DFT results

Y₆SbP₂S₃ (space group P-1, triclinic), point defect C_{S} (site 2 of 2), site fraction 1/9 / r2SCAN meta-GGA / lattice constant a: 4.024 Å / lattice constant b: 8.039 Å / lattice constant c: 8.980 Å / mean distance from the doped site to its 6 nearest neighbours: 2.615 Å / change in volume per atom: -0.996 %
niobium molybdenum nitride (Nb₃MoN₄) (space group P-6m2, hexagonal), point defect v_{Mo}×, 32-atom supercell / r2SCAN+SOC / density of states within about 0.4 eV of the Fermi level: 0.289 states/eV per atom
copper gallium aluminum telluride (Cu₂GaAlTe₄) (space group Fmm2, orthorhombic) / GGA-PBEsol / volume: 26.8 Å³ per atom
silver zinc manganese sulfide (AgZn₂MnS₄) (space group I-42m, tetragonal) / HSE06 hybrid DFT / density of states within about 0.4 eV of the Fermi level: 0.228 states/eV per atom / spin polarisation near the Fermi level: 98.13 % / largest spin moment on one atom: 4.271 μB